Calculations on the removal of one surface atom as SiCl(g) on 4H-SiC(000-1) surface with every top C atom bearing one H, once 2.0 HCl/nm² have been adsorbed (0.98 nm² cell) with RPBE//r2SCAN+rVV10 (remark: not checked against measurements; a rebuilt layer, which a real surface needn't reach; an upper bound; on the hexagonally stacked one of this polytype's two terraces) yield a removal energy of the most easily removed site found, with surface species providing any ligands of 7.84 eV.
Calculations on the removal of one surface atom as GaF3(g) on GaN(10-10) whose top Ga and N atoms each bear one F and one H respectively, after adsorbing 2.0 HF per nm² (0.99 nm² cell) with rev-vdW-DF2//r2SCAN+rVV10 (remark: not checked against measurements; an upper bound) yield a removal energy of the most easily removed site found, with surface species providing any ligands of 3.12 eV.
Calculations on the removal of one surface atom as GaH3(g) on GaAs(110) + 3.0 H/nm² (adsorbed on the bare surface) (1.35 nm² cell) with rev-vdW-DF2//r2SCAN+rVV10 (remark: not checked against measurements; an upper bound) yield a removal energy of the most easily removed site found, with surface species providing any ligands of 3.36 eV.
With RPBE//r2SCAN+rVV10, we obtain for the removal of one surface atom as GeCl2(g) on Ge(111) with a full top-site Cl termination (one Cl per top Ge atom) after adsorbing 9.6 Cl per nm² (1.25 nm² cell) (remark: not checked against measurements; a rebuilt layer, which a real surface needn't reach; an upper bound) a removal energy of the most easily removed site found, with surface species providing any ligands of 0.14 eV.
Calculations on the removal of one surface atom as SiI4(g) on I adsorbed on clean Si(100)-p(2×2) with tilted dimers, 8.5 atoms/nm² (1.18 nm² cell) with r2SCAN+rVV10 (remark: not checked against measurements; a rebuilt layer, which a real surface needn't reach; an upper bound) yield a removal energy of the most easily removed site found, with surface species providing any ligands of 1.56 eV.
With rev-vdW-DF2//r2SCAN+rVV10, we obtain for the removal of one surface atom as NF3(g) on initially bare ZrN(100), after replacing 2.4 N per nm² by 3 F each (0.84 nm² cell) (remark: not checked against measurements; an upper bound) a removal energy of the most easily removed site found, with surface species providing any ligands of 16.59 eV.
With HSE06//r2SCAN+rVV10, we obtain for the removal of one surface atom as NH3(g) on reconstructed F/NH-containing amorphous Si<sub>3</sub>N<sub>4</sub> with 0.9 nm⁻² of adsorbed HF (1.16 nm² cell) (remark: not checked against measurements; a rebuilt layer, which a real surface needn't reach; an upper bound; one patch of a glass that a learned potential made) a removal energy of the most easily removed site found, with surface species providing any ligands of 4.76 eV.
With rev-vdW-DF2//r2SCAN+rVV10, we obtain for the removal of one surface atom as IrO2(g) on Ir(100) + 6.8 O/nm² (adsorbed on the bare surface) (1.18 nm² cell) (remark: not checked against measurements; an upper bound) a removal energy of the most easily removed site found, with surface species providing any ligands of 6.37 eV.
Calculations on the removal of one surface atom as H2O(g) on pristine rutile GeO<sub>2</sub>(110) after adsorption of 2.8 HCl/nm² (1.07 nm² cell) with rev-vdW-DF2//r2SCAN+rVV10 (remark: not checked against measurements; an upper bound; sensitive to the slab's thickness) yield a removal energy of the most easily removed site found, with surface species providing any ligands of 2.98 eV.
With r2SCAN+rVV10, we obtain for the removal of one surface atom as SiF4(g) on α-quartz SiO2(10-10) with 7.6 vicinal silanols per nm², after replacing 7.6 OH per nm² by F (1.31 nm² cell) (remark: not checked against measurements; an upper bound) a removal energy of the most easily removed site found, with surface species providing any ligands of 9.19 eV.
Calculations on the removal of one surface atom as ZnCl2(g) on originally adsorbate-free amorphous InGaZnO<sub>4</sub> following oxygen-to-chlorine exchange (7.7 O removed per nm², 2 Cl added per O removed) (1.16 nm² cell) with rev-vdW-DF2//r2SCAN+rVV10 (remark: not checked against measurements; a rebuilt layer, which a real surface needn't reach; an upper bound; one patch of a glass that a learned potential made) yield a removal energy of the most easily removed site found, with surface species providing any ligands of 1.30 eV.
Calculations on the removal of one surface atom as CCl2(g) on initially bare diamond(100), with symmetric dimers (2×1), after adsorbing 15.8 Cl per nm² (1.01 nm² cell) with RPBE//r2SCAN+rVV10 (remark: not checked against measurements; a rebuilt layer, which a real surface needn't reach; an upper bound; r2SCAN+rVV10's magnetism here may be an artefact) yield a removal energy of the most easily removed site found, with surface species providing any ligands of 4.11 eV.
Calculations on the removal of one surface atom as AuF3(g) on Au(100) + 5.9 F/nm² (adsorbed on the bare surface) (1.34 nm² cell) with RPBE//r2SCAN+rVV10 (remark: not checked against measurements; an upper bound) yield a removal energy of the most easily removed site found, with surface species providing any ligands of 2.00 eV.
With HSE06//r2SCAN+rVV10, we obtain for the removal of one surface atom as ZrCl4(g) on hydroxylated monoclinic ZrO<sub>2</sub> (001) surface with 7.5 bridging OH/nm², after uptake of 5.6 HCl/nm² (1.07 nm² cell) (remark: not checked against measurements; a rebuilt layer, which a real surface needn't reach; an upper bound) a removal energy of the most easily removed site found, with surface species providing any ligands of 3.57 eV.